Computed values

| compound | functional | remark | transition-state energy for permeation relative to the free atom [eV] |
|---|---|---|---|
| one C atom on free-standing monolayer 1H-WSe2 with two Se vacancies, one in each face and as close as they can be | r2SCAN+rVV10 | r2SCAN+rVV10 missed the one such barrier measured; bonds of the sheet break open | -7.94 |